Computed values

[GGA-PBE] bismuth orthotantalate (I41/amd), (110) face, film thickness 10.5 Å: CBM depth below vacuum = 4.2 eV
[PBE+D3(BJ)] C2 Ge3 (Cm): D(E) averaged from about 0.4 eV below to about 0.4 eV above EF = 0.106 states/eV per atom